Calculations on interstitial Ru in h-BN in P63/mmc with r2SCAN+rVV10 (remark: the spin is unsure; a lower state may be missing) yield a local magnetic moment on the Ru atom in charge state 0, within its PAW sphere of 1.72 μ_B and a local magnetic moment on the Ru atom in charge state -1, within its PAW sphere of 0.87 μ_B.